LDA predicts that Al3PAs2 (space group Imm2, orthorhombic) (remark: doubtful) has a mean electron effective mass of 0.31 electron masses.